Simulation summary

Q: What does LC-ωPBE give for a neutral vacant H site (site 3 of 3) in NaH₃O₂ (space group No. 61) (supercell of 48 atoms) (remark: doubtful)?
A: The calculated max. energy gap near EF is 8.104 eV.

Task: estimate the DFT-r2SCAN result for InCuPdZr (space group No. 216).
Answer: volume 17.1 Å³/atom